DFT results

reaction [Co(NH<sub>3</sub>)(H<sub>2</sub>O)<sub>5</sub>]³⁺ ⇌ [Co(NH<sub>3</sub>)(OH)(H<sub>2</sub>O)<sub>4</sub>]²⁺ + H⁺ in aqueous solution
functional: r²SCAN-D4/SMD//B3LYP-D4 with 12 explicit outer waters
remark: the same calculation in ωB97M-V/SMD missed its lab check; the method's mean absolute error on like measurements is 2.6 log units
negative base-10 logarithm of the acid dissociation constant at 25 °C: 1.5

aqueous equilibrium [Ca(OH)(H2O)6]⁺ + H2O ⇌ [Ca(OH)2(H2O)6] + H⁺
functional: ωB97M-V/C-PCM//B3LYP-D4 with no outer waters and a literature proton hydration energy
remark: the same calculation in ωB97M-V/SMD missed its lab check
negative base-10 logarithm of the acid dissociation constant at 25 °C: 14.1

[WO<sub>2</sub>(C<sub>2</sub>O<sub>4</sub>)(OH)(H<sub>2</sub>O)]⁻ = [WO<sub>2</sub>(C<sub>2</sub>O<sub>4</sub>)(OH)<sub>2</sub>]²⁻ + H⁺ (aqueous), ligand, in any protonation state: oxalate
functional: ωB97M-V/SMD//B3LYP-D4 with 12 explicit outer waters plus a DLPNO-CCSD(T) correction found without them
remark: the same calculation in ωB97M-V/SMD missed its lab check; the method's mean absolute error on like measurements is 1.9 log units; a structure keeps a stray imaginary mode
negative base-10 logarithm of the acid dissociation constant at 25 °C: 4.6

the aqueous equilibrium [V(H2O)6]³⁺ ⇌ [V(OH)(H2O)5]²⁺ + H⁺
functional: r²SCAN-D4/SMD//B3LYP-D4 with 12 explicit outer waters
remark: the same calculation in ωB97M-V/SMD missed its lab check; the method's mean absolute error on like measurements is 2.6 log units
negative base-10 logarithm of the acid dissociation constant at 25 °C: 1.0

aqueous equilibrium C6H21N4³⁺ ⇌ C6H20N4²⁺ + H⁺, ligand, in any protonation state: triethylenetetramine
functional: DLPNO-CCSD(T)/CBS//B3LYP-D4 plus ωB97M-V/SMD solvation with no outer waters and a literature proton hydration energy
remark: the same calculation in ωB97M-V/SMD missed its lab check; the method's mean absolute error on like measurements is 3.2 log units
negative base-10 logarithm of the acid dissociation constant at 25 °C: 5.1

dissociation of C<sub>5</sub>H<sub>8</sub>NO<sub>4</sub>⁻ into H⁺ and C<sub>5</sub>H<sub>7</sub>NO<sub>4</sub>²⁻ in water, ligand, in any protonation state: L-glutamate
functional: DLPNO-CCSD(T)/CBS//B3LYP-D4 plus ωB97M-V/SMD solvation with no outer waters and a literature proton hydration energy
remark: the same calculation in ωB97M-V/SMD missed its lab check; the method's mean absolute error on like measurements is 3.2 log units
negative base-10 logarithm of the acid dissociation constant at 25 °C: 14.8

[TeF<sub>6</sub>(OH)]⁻ = [TeOF<sub>6</sub>]²⁻ + H⁺ (aqueous)
functional: r²SCAN-D4/SMD//B3LYP-D4 with no outer waters and a literature proton hydration energy
remark: the same calculation in ωB97M-V/SMD missed its lab check; the method's mean absolute error on like measurements is 4.0 log units
negative base-10 logarithm of the acid dissociation constant at 25 °C: 3.4

the aqueous equilibrium [Cu(HSO4)(H2O)3] ⇌ [Cu(SO4)(H2O)3]⁻ + H⁺, ligand, in any protonation state: sulfate
functional: ωB97M-V/C-PCM//B3LYP-D4 with no outer waters and a literature proton hydration energy
remark: the same calculation in ωB97M-V/SMD missed its lab check
negative base-10 logarithm of the acid dissociation constant at 25 °C: 0.2

[NbF<sub>5</sub>(OH)]⁻ = [NbOF<sub>5</sub>]²⁻ + H⁺ (aqueous)
functional: ωB97M-V/SMD//B3LYP-D4 with no outer waters and a literature proton hydration energy
remark: this method missed its lab check; the method's mean absolute error on like measurements is 4.1 log units
negative base-10 logarithm of the acid dissociation constant at 25 °C: 2.6
standard Gibbs energy of reaction (Δ<sub>r</sub>G°) at 25 °C: 14.8 kJ mol⁻¹

reaction [Sn(OH)(H<sub>2</sub>O)<sub>5</sub>]³⁺ ⇌ [Sn(OH)<sub>2</sub>(H<sub>2</sub>O)<sub>4</sub>]²⁺ + H⁺ in aqueous solution
functional: DLPNO-CCSD(T)/CBS//B3LYP-D4 plus ωB97M-V/SMD solvation with no outer waters and a literature proton hydration energy
remark: the same calculation in ωB97M-V/SMD missed its lab check; the method's mean absolute error on like measurements is 4.4 log units
negative base-10 logarithm of the acid dissociation constant at 25 °C: -13.7

the aqueous equilibrium [CoCl(H2O)5]⁺ ⇌ [CoCl(OH)(H2O)3] + H2O + H⁺
functional: r²SCAN-D4/SMD//B3LYP-D4 with 12 explicit outer waters
remark: the same calculation in ωB97M-V/SMD missed its lab check; the method's mean absolute error on like measurements is 2.6 log units
negative base-10 logarithm of the acid dissociation constant at 25 °C: 7.3

[Al(C<sub>2</sub>HO<sub>4</sub>)(H<sub>2</sub>O)<sub>4</sub>]²⁺(aq) ⇌ [Al(C<sub>2</sub>O<sub>4</sub>)(H<sub>2</sub>O)<sub>4</sub>]⁺(aq) + H⁺(aq), ligand, in any protonation state: oxalate
functional: ωB97M-V/SMD//B3LYP-D4 with no outer waters and a literature proton hydration energy
remark: this method missed its lab check; the method's mean absolute error on like measurements is 4.1 log units
negative base-10 logarithm of the acid dissociation constant at 25 °C: -9.2
standard Gibbs energy of reaction (Δ<sub>r</sub>G°) at 25 °C: -52.5 kJ mol⁻¹

the aqueous equilibrium C2H6NO2⁺ ⇌ C2H5NO2 + H⁺, ligand, in any protonation state: glycinate
functional: r²SCAN-D4/SMD//B3LYP-D4 with no outer waters and a literature proton hydration energy
remark: the same calculation in ωB97M-V/SMD missed its lab check; the method's mean absolute error on like measurements is 3.4 log units
negative base-10 logarithm of the acid dissociation constant at 25 °C: 2.4

the aqueous equilibrium HNO3 ⇌ NO3⁻ + H⁺, ligand, in any protonation state: nitrate
functional: DLPNO-CCSD(T)/CBS//B3LYP-D4 plus ωB97M-V/SMD solvation with no outer waters and a literature proton hydration energy
remark: the same calculation in ωB97M-V/SMD missed its lab check; the method's mean absolute error on like measurements is 3.2 log units
negative base-10 logarithm of the acid dissociation constant at 25 °C: -2.7

acid dissociation [MoO(OH)<sub>2</sub>(H<sub>2</sub>O)<sub>3</sub>]⁺(aq) ⇌ [MoO(OH)<sub>3</sub>(H<sub>2</sub>O)](aq) + H<sub>2</sub>O + H⁺(aq)
functional: LC-ωPBE-D3(BJ)/SMD//B3LYP-D4 with no outer waters and a literature proton hydration energy
remark: the same calculation in ωB97M-V/SMD missed its lab check; the method's mean absolute error on like measurements is 4.1 log units
negative base-10 logarithm of the acid dissociation constant at 25 °C: -1.4

[CoF(H<sub>2</sub>O)<sub>5</sub>]²⁺(aq) ⇌ [CoF(OH)(H<sub>2</sub>O)<sub>4</sub>]⁺(aq) + H⁺(aq)
functional: DLPNO-CCSD(T)/CBS//B3LYP-D4 plus ωB97M-V/SMD solvation with no outer waters and a literature proton hydration energy
remark: the same calculation in ωB97M-V/SMD missed its lab check; the method's mean absolute error on like measurements is 4.4 log units
negative base-10 logarithm of the acid dissociation constant at 25 °C: -4.1

H⁺ release from [Sn(NH<sub>3</sub>)(H<sub>2</sub>O)<sub>5</sub>]²⁺ yielding [Sn(NH<sub>3</sub>)(OH)(H<sub>2</sub>O)<sub>3</sub>]⁺ + H<sub>2</sub>O in water
functional: ωB97M-V/SMD//B3LYP-D4 with no outer waters and a literature proton hydration energy
remark: this method missed its lab check; the method's mean absolute error on like measurements is 4.1 log units
negative base-10 logarithm of the acid dissociation constant at 25 °C: -0.6
standard Gibbs energy of reaction (Δ<sub>r</sub>G°) at 25 °C: -3.7 kJ mol⁻¹

acid dissociation [Ca(OH)(H<sub>2</sub>O)<sub>6</sub>]⁺ ⇌ [Ca(OH)<sub>2</sub>(H<sub>2</sub>O)<sub>5</sub>] + H⁺ in water
functional: ωB97M-V/SMD//B3LYP-D4 with 12 explicit outer waters
remark: this method missed its lab check; the method's mean absolute error on like measurements is 1.6 log units
negative base-10 logarithm of the acid dissociation constant at 25 °C: 13.4
standard Gibbs energy of reaction (Δ<sub>r</sub>G°) at 25 °C: 76.5 kJ mol⁻¹

the aqueous equilibrium [Hf(C2H5NO2)(OH)4(H2O)] ⇌ [Hf(C2H4NO2)(OH)4]⁻ + H2O + H⁺, ligand, in any protonation state: glycinate
functional: PBE0-D3(BJ)/SMD//B3LYP-D4 with 12 explicit outer waters
remark: the same calculation in ωB97M-V/SMD missed its lab check; the method's mean absolute error on like measurements is 2.2 log units
negative base-10 logarithm of the acid dissociation constant at 25 °C: 4.4

the aqueous equilibrium [Co(NH2OH)(H2O)5]²⁺ ⇌ [Co(NH2OH)(OH)(H2O)4]⁺ + H⁺, ligand, in any protonation state: hydroxylamine
functional: ωB97M-V/SMD//B3LYP-D4 with no outer waters and a literature proton hydration energy
remark: this method missed its lab check; the method's mean absolute error on like measurements is 4.1 log units
negative base-10 logarithm of the acid dissociation constant at 25 °C: 4.4
standard Gibbs energy of reaction (Δ<sub>r</sub>G°) at 25 °C: 25.0 kJ mol⁻¹

the aqueous equilibrium [B(OH)3] + H2O ⇌ [B(OH)4]⁻ + H⁺
functional: PBE0-D3(BJ)/SMD//B3LYP-D4 with 12 explicit outer waters
remark: the same calculation in ωB97M-V/SMD missed its lab check; the method's mean absolute error on like measurements is 2.2 log units
negative base-10 logarithm of the acid dissociation constant at 25 °C: 7.8

solution equilibrium C<sub>6</sub>H<sub>6</sub>O<sub>2</sub> ⇄ C<sub>6</sub>H<sub>5</sub>O<sub>2</sub>⁻ + H⁺ (solvent: water), ligand, in any protonation state: catecholate
functional: ωB97M-V/C-PCM//B3LYP-D4 with no outer waters and a literature proton hydration energy
remark: the same calculation in ωB97M-V/SMD missed its lab check
negative base-10 logarithm of the acid dissociation constant at 25 °C: 13.2

the aqueous equilibrium [Zn(C4H4O6)(H2O)5] ⇌ [Zn(C4H4O6)(OH)(H2O)3]⁻ + H2O + H⁺, ligand, in any protonation state: L-tartrate
functional: PBE0-D3(BJ)/SMD//B3LYP-D4 with no outer waters and a literature proton hydration energy
remark: the same calculation in ωB97M-V/SMD missed its lab check; the method's mean absolute error on like measurements is 4.1 log units
negative base-10 logarithm of the acid dissociation constant at 25 °C: 12.3

acid dissociation [Pd(NO<sub>3</sub>)(H<sub>2</sub>O)<sub>3</sub>]⁺ ⇌ [Pd(NO<sub>3</sub>)(OH)(H<sub>2</sub>O)<sub>2</sub>] + H⁺ in water, ligand, in any protonation state: nitrate
functional: r²SCAN-D4/SMD//B3LYP-D4 with 12 explicit outer waters
remark: the same calculation in ωB97M-V/SMD missed its lab check; the method's mean absolute error on like measurements is 2.6 log units
negative base-10 logarithm of the acid dissociation constant at 25 °C: 2.5

reaction [In(NH<sub>2</sub>OH)(H<sub>2</sub>O)<sub>5</sub>]³⁺ ⇌ [In(NH<sub>2</sub>OH)(OH)(H<sub>2</sub>O)<sub>4</sub>]²⁺ + H⁺ in aqueous solution, ligand, in any protonation state: hydroxylamine
functional: ωB97M-V/SMD//B3LYP-D4 with no outer waters and a literature proton hydration energy
remark: this method missed its lab check; the method's mean absolute error on like measurements is 4.1 log units
negative base-10 logarithm of the acid dissociation constant at 25 °C: -2.7
standard Gibbs energy of reaction (Δ<sub>r</sub>G°) at 25 °C: -15.3 kJ mol⁻¹

the aqueous equilibrium [Mn(OH)3(H2O)]⁻ ⇌ [Mn(OH)4]²⁻ + H⁺
functional: LC-ωPBE-D3(BJ)/SMD//B3LYP-D4 with no outer waters and a literature proton hydration energy
remark: the same calculation in ωB97M-V/SMD missed its lab check; the method's mean absolute error on like measurements is 4.1 log units
negative base-10 logarithm of the acid dissociation constant at 25 °C: 18.1

the aqueous equilibrium [Rh(OH)3(H2O)3] ⇌ [Rh(OH)4(H2O)2]⁻ + H⁺
functional: ωB97M-V/SMD//B3LYP-D4 with no outer waters and a literature proton hydration energy
remark: this method missed its lab check; the method's mean absolute error on like measurements is 4.1 log units
negative base-10 logarithm of the acid dissociation constant at 25 °C: 9.8
standard Gibbs energy of reaction (Δ<sub>r</sub>G°) at 25 °C: 55.7 kJ mol⁻¹

reaction [TiO(HPO<sub>4</sub>)(H<sub>2</sub>O)<sub>4</sub>](aq) ⇌ [Ti(HPO<sub>4</sub>)(OH)<sub>3</sub>(H<sub>2</sub>O)<sub>2</sub>]⁻(aq) + H⁺(aq), ligand, in any protonation state: phosphate
functional: PBE0-D3(BJ)/SMD//B3LYP-D4 with 12 explicit outer waters
remark: the same calculation in ωB97M-V/SMD missed its lab check; the method's mean absolute error on like measurements is 2.2 log units
negative base-10 logarithm of the acid dissociation constant at 25 °C: 0.8

acid dissociation [Si(C<sub>2</sub>HO<sub>4</sub>)(OH)<sub>3</sub>(H<sub>2</sub>O)] ⇌ [Si(C<sub>2</sub>O<sub>4</sub>)(OH)<sub>3</sub>]⁻ + H<sub>2</sub>O + H⁺ in aqueous solution, ligand, in any protonation state: oxalate
functional: ωB97M-V/SMD//B3LYP-D4 with 12 explicit outer waters
remark: this method missed its lab check; the method's mean absolute error on like measurements is 1.6 log units
negative base-10 logarithm of the acid dissociation constant at 25 °C: -2.5
standard Gibbs energy of reaction (Δ<sub>r</sub>G°) at 25 °C: -14.4 kJ mol⁻¹

the aqueous equilibrium [MoCl(OH)3(H2O)2] ⇌ [MoCl(OH)4(H2O)]⁻ + H⁺
functional: ωB97M-V/SMD//B3LYP-D4 with 12 explicit outer waters
remark: this method missed its lab check; the method's mean absolute error on like measurements is 1.6 log units
negative base-10 logarithm of the acid dissociation constant at 25 °C: 5.3
standard Gibbs energy of reaction (Δ<sub>r</sub>G°) at 25 °C: 30.4 kJ mol⁻¹

reaction [RuO(O<sub>2</sub>)(OH)<sub>2</sub>(H<sub>2</sub>O)](aq) ⇌ [RuO(O<sub>2</sub>)(OH)<sub>3</sub>]⁻(aq) + H⁺(aq), ligand, in any protonation state: peroxide
functional: r²SCAN-D4/SMD//B3LYP-D4 with 12 explicit outer waters
remark: the same calculation in ωB97M-V/SMD missed its lab check; the method's mean absolute error on like measurements is 2.6 log units; a ligand is largely a radical, so the oxidation state is only formal
negative base-10 logarithm of the acid dissociation constant at 25 °C: 7.6

the aqueous equilibrium [Ru(C2HO4)(H2O)5]²⁺ ⇌ [Ru(C2O4)(H2O)4]⁺ + H2O + H⁺, ligand, in any protonation state: oxalate
functional: r²SCAN-D4/SMD//B3LYP-D4 with no outer waters and a literature proton hydration energy
remark: the same calculation in ωB97M-V/SMD missed its lab check; the method's mean absolute error on like measurements is 4.0 log units
negative base-10 logarithm of the acid dissociation constant at 25 °C: -9.1